Within r2SCAN-D4//ωB97X-D3(BJ), the P(NCO)2 + NCO dissociation channel of the isolated P(NCO)3 molecule (remark: not checked against measurements) is found to have a bond dissociation energy at 0 K of 3.45 eV.

Within PBE0-D3(BJ)//ωB97X-D3(BJ), the gas-phase dissociation HfI(NMe2)2 → HfI(NMe2) + NMe2 (remark: not checked against measurements) is found to have a bond dissociation energy at 0 K of 3.98 eV.

Within B2GP-PLYP-D3(BJ)//ωB97X-D3(BJ), the dissociation of CF2I into CFI and F in the gas phase (remark: not checked against measurements) is found to have a bond dissociation energy at 0 K of 4.18 eV.

Within r2SCAN-D4//ωB97X-D3(BJ), the gas-phase dissociation AsH2(NCO) → AsH(NCO) + H (remark: not checked against measurements) is found to have a bond dissociation energy at 0 K of 2.83 eV.